| Crystal | Space group | System | Theory | Result | experiment |
|---|---|---|---|---|---|
| orthorhombic tantalum pentoxide | Cmmm, no. 65 | titanium-for-tantalum substitution, 1 in 8 | DFT-PBEsol | lattice constant a 3.840 Å; unit-cell parameter b 12.95 Å; lattice parameter c 3.865 Å; average distance from the dopant site to its 6 nearest neighbors 1.980 Å; relative variation of the volume per atom -0.637 % | - |
| C40 TaSi2 | P6422 | (0001) surface, 6.6 Å film | DFT-r2SCAN | vacuum work function 4.21 eV | TaSi2 (P6222): work function 4.71 eV (298 K) |
| trigonal lead metaantimonate | P-31m, no. 162 | (11-20) surface, 5.4 Å film | DFT-HSE06 | ionisation energy 7.96 eV | - |
| orthorhombic KCoO2 | Cmme, no. 67 | - | DFT (LDA) | lattice constant a 5.214 Å; unit-cell parameter b 5.217 Å; lattice parameter c 7.727 Å | - |